YSc2AlN4 (P4/mmm)
functional: DFT (r2SCAN)
ΔE_f: -1.82 eV/atom

LiAg₃ (I4/mmm)
functional: SevenNet-l3i5 (machine-learned potential)
ΔE_f: -0.15 eV/atom

InAuO (Cmme)
functional: MS2
remark: doubtful: it includes the strain energy of another functional's geometry
ΔE_f: -0.26 eV/atom

RuIrCu4Al6 (P2/m)
functional: DFT-PBEsol
ΔE_f: -0.27 eV/atom

HfTiMoN3 (I4mm)
functional: DFT-PBEsol
ΔE_f: -1.42 eV/atom

Sn₂Si₃Ge₅ (Cm)
functional: DFT-PBEsol
ΔE_f: 0.06 eV/atom

HgBi₂O₆ (P4₂/mnm)
functional: MACE-MPA-0 (machine-learned potential)
ΔE_f: -0.82 eV/atom

MgZnO2 (P-6m2)
functional: DFT-PBE
ΔE_f: -2.09 eV/atom

HfSnGeSiS₈ (P2)
functional: MACE-MPA-0 (machine-learned potential)
ΔE_f: -0.52 eV/atom

Ba₂Zr₂Se₃Te₃ (Amm2)
functional: vdW-DF-cx
remark: doubtful: it includes the strain energy of another functional's geometry
ΔE_f: -1.42 eV/atom

CaPbRu2O6 (P4/mmm)
functional: DFT (r2SCAN)
remark: doubtful: it includes the strain energy of another functional's geometry
ΔE_f: -1.56 eV/atom

ZrTi₃Co₄ (P4/mmm)
functional: DFT-PBE
ΔE_f: -0.35 eV/atom

VMn₅O₈ (C2/m)
functional: PBE+U
ΔE_f: -2.15 eV/atom

In₂Sc₄GaN₇ (Imm2)
functional: DFT-PBE
ΔE_f: -0.95 eV/atom

Ge₂BiInS₅ (P3m1)
functional: r2SCAN+rVV10
ΔE_f: -0.44 eV/atom

cobalt(III) phosphate (CoPO₄) (P3₁21)
functional: DFT (r2SCAN)
remark: doubtful: it includes the strain energy of another functional's geometry
ΔE_f: -1.83 eV/atom

MgCd₂ZnS₄ (Pmmm)
functional: DFT (r2SCAN)
ΔE_f: -0.92 eV/atom

SnSi5C6 (P3m1)
functional: PBE+D3
remark: doubtful: it includes the strain energy of another functional's geometry
ΔE_f: -0.01 eV/atom

Li₂FeO₃ (Cmc2₁)
functional: vdW-DF2
remark: doubtful: it includes the strain energy of another functional's geometry
ΔE_f: -1.98 eV/atom

HfZr₃O₈ (Pmm2)
functional: r2SCAN+D3(BJ)
remark: doubtful: it includes the strain energy of another functional's geometry
ΔE_f: -3.77 eV/atom

Ga₅AlN₆ (P3m1)
functional: DFT (LDA)
remark: doubtful: it includes the strain energy of another functional's geometry
ΔE_f: -1.11 eV/atom

TiWGe (P-62m)
functional: PET-OMat-S (machine-learned potential)
ΔE_f: -0.28 eV/atom

LuScSi₂O₇ (C2/m), C2 order with 67% unlike pairs
functional: DFT (r2SCAN)
ΔE_f: -3.50 eV/atom

GeSi₃O₈ (C2)
functional: MACE-MPA-0 (machine-learned potential)
ΔE_f: -2.68 eV/atom

CoCuAl₂ (P4mm)
functional: DFT-PBE
ΔE_f: -0.23 eV/atom

W₃MoS₂Se₆ (Pm)
functional: DFT-PBE
remark: doubtful: it includes the strain energy of another functional's geometry
ΔE_f: -0.59 eV/atom

In₄PAs₃ (Pmm2)
functional: DFT-PBEsol
ΔE_f: -0.19 eV/atom

Al₂B₄N₅As (P3m1)
functional: MACE-MPA-0 (machine-learned potential)
remark: doubtful: it includes the strain energy of another functional's geometry
ΔE_f: -0.34 eV/atom

zinc-blende strontium monoxide (F-43m)
functional: DFT (LDA)
ΔE_f: -2.90 eV/atom
measured: SrO (NaCl type, Fm-3m): formation enthalpy -141.1 kcal/mol

RbKCd2F6 (Fm-3m)
functional: MS2
remark: doubtful: it includes the strain energy of another functional's geometry
ΔE_f: -2.34 eV/atom

In₄Ga₄P₅As₃ (Cm), Cm order with 50% unlike pairs
functional: DFT (LDA)
remark: doubtful: it includes the strain energy of another functional's geometry
ΔE_f: -0.25 eV/atom

NbSi₃C₄ (P-4m2)
functional: DFT-PBEsol
ΔE_f: 0.01 eV/atom